At the rev-vdW-DF2 level, Zn(C2H5)(a) + MoF5(a) → Zn(C2H5)F(a) + MoF4(a) on a Mo(110) surface (remark: this method puts whole depositions too far uphill) shows a ΔE of reaction with adsorbates at infinite separation of -0.21 eV.

According to r²SCAN+rVV10, the reaction Hf(NMe2)4 → Hf(NMe2)3* + NMe2* (Hf(NMe2)4 = tetrakis(dimethylamido)hafnium) on a-HfO2 slab with 6.7 surface OH per nm² (cell footprint 1.19 nm²) (remark: not checked against measurements; one patch of a glass that a learned potential made) has an energy change of reaction from isolated reactants to adsorbed products of -1.32 eV.

According to r²SCAN+rVV10//rev-vdW-DF2, the reaction hfac* + HI* → Hhfac* + I* on Rh(111) (Hhfac: hexafluoroacetylacetone (enol), hfac: hexafluoroacetylacetonate) (remark: not checked against measurements; the slab's lower magnetic state isn't used) has a ΔE of reaction with adsorbates at infinite separation of -2.13 eV.

According to HSE06-D3(BJ)//r²SCAN+rVV10, the reaction O-H* + HfCpCl3 → O-Hf(C5H5)Cl2* + HCl (HfCpCl3 = trichloro(cyclopentadienyl)hafnium) on a-SiO2 slab with 4.1 surface OH per nm² (cell footprint 1.45 nm²) (remark: not checked against measurements; one patch of a glass that a learned potential made; the slab has a lower form) has an energy change of reaction from isolated reactants to adsorbed products of -0.95 eV, a ΔE_rxn (separated reactants → separated products) of -0.58 eV and a product desorption energy of 0.37 eV.

According to optB88-vdW//rev-vdW-DF2, the reaction Ru(acac)2(CO)2* + H* → Ru(acac)(CO)2* + Hacac* on Ru(10-15) (Hacac: acetylacetone (enol), acac: acetylacetonate) (remark: this method puts whole depositions too far uphill) has a ΔE of reaction with adsorbates at infinite separation of -2.09 eV.

According to rev-vdW-DF2, the reaction HI* → H* + I* on Sc/Si-terminated ScSi(010) (axes c < a < b) (remark: not checked against measurements; the program warned about an electronic state) has a ΔE of reaction with adsorbates at infinite separation of -2.41 eV.

At the RPBE//r²SCAN+rVV10 level, the reaction BH2* → BH* + H* (decomposition of an adsorbed fragment; the group's H moves to a surface Si atom that is three or more bonds from its site, and its B atom bonds to a surface Si atom that is two bonds from its site) at the two atoms of one dimer (Si-BH2 and Si-H) on otherwise clean Si(001)-2×1, with one C atom just under the site (2.36 nm² cell) (remark: not checked against measurements; the surface rearranged as it relaxed) shows a reaction energy (negative = exothermic) of -0.16 eV.

At the rev-vdW-DF2//r²SCAN+rVV10 level, the reaction [C2H4O]H* + MoO2Cl2 → [C2H4O]MoO2Cl* + HCl at a full inhibitor layer of ethanol (bound by EtOH → C2H5O* + ½ H2; 4.2 per nm²) on bare Pt(111) slab (cell footprint 1.67 nm²) (remark: not checked against measurements; the reference layer relaxed to a lower form) shows an energy change of reaction from isolated reactants to adsorbed products of -0.15 eV.

At the ωB97M-V//r²SCAN+rVV10 level, the reaction O-H* + GeH4 → O-GeH3* + H2 on a-Si2N2O with mixed termination (1.7 NH2 + 3.4 OH + 3.4 NH per nm²) (cell footprint 1.18 nm²) (remark: not checked against measurements; its edge-sharing tetrahedra may be unusually reactive; one patch of a glass that a learned potential made; the slab has a lower form) shows an energy change of reaction from isolated reactants to adsorbed products of -0.23 eV, a ΔE_rxn (separated reactants → separated products) of -0.15 eV and a product desorption energy of 0.07 eV.

According to rev-vdW-DF2, the reaction N2O* → N2* + O* on Cu(111) (remark: not checked against measurements) has a ΔE of reaction with adsorbates at infinite separation of -1.95 eV.

According to optB88-vdW//rev-vdW-DF2, B–N bond cleavage in adsorbed BN, leaving B* and N*, on tetragonal MoSi2(112) with Si termination (remark: not checked against measurements; the surface itself rearranges; an adsorbed atom has sunk below the surface) has a ΔE of reaction with adsorbates at infinite separation of -0.19 eV.

According to RPBE//rev-vdW-DF2, Ir(CH2CHCH2)2* + O* → Ir(CH2CHCH2)(CH2CCH2)* + OH* on Ir(111) (remark: this method puts whole depositions too far uphill) has a ΔE of reaction with adsorbates at infinite separation of -0.07 eV.